Computed values

With DFT-r2SCAN, we obtain for Ag2SrGeSi (space group I4mm) a volume of 20.8 Å³/atom. Calculations on NiCo2Fe5 (space group R3m) with MEAM (force field) yield a lowest optical phonon at the zone centre (negative if imaginary) of 120.7 cm⁻¹. Calculations on LaZnGa (space group P63mc) with DFT-HSE06 (remark: doubtful: it includes the strain energy of another functional's geometry) yield an energy of formation of -0.63 eV/atom. With DFT-HSE06, we obtain for PbInScI6 (space group P312) (remark: doubtful: it includes the strain energy of another functional's geometry) an energy of formation of -1.06 eV/atom. With DFT-r2SCAN, we obtain for CsVCl6 (space group C2/m) a volume of 31.0 Å³/atom. Calculations on Al4RuCo3 (space group Im-3m) with DFT-r2SCAN yield a volume of 11.8 Å³/atom. With DFT-HSE06, we obtain for SnPb5Te6 (space group C2/m) a lattice constant a of 7.947 Å, a lattice constant b of 13.76 Å, a lattice constant c of 7.949 Å, a density of 7.779 g/cm³, a mean distance to the nearest neighbour of 3.219 Å and a β of the conventional cell of 109.5 °. With HISS, we obtain for CoPt3Ni4 (space group Imm2) a computed band gap of 0.00 eV. With SevenNet-l3i5 (machine-learned potential), we obtain for Al3TiHf4 (space group Fmmm) a volume of 19.1 Å³/atom. Calculations on WVB2 (space group Amm2) with DFT-PBEsol yield an energy of formation of -0.71 eV/atom. With HSE06@PBE, we obtain for Al5Ga3As8 (space group Cm) a computed smallest direct gap of 1.801 eV. Calculations on InAlN2 (space group P3m1) with DFT-PBEsol (remark: without LO-TO splitting) yield a top optical phonon of 755 cm-1.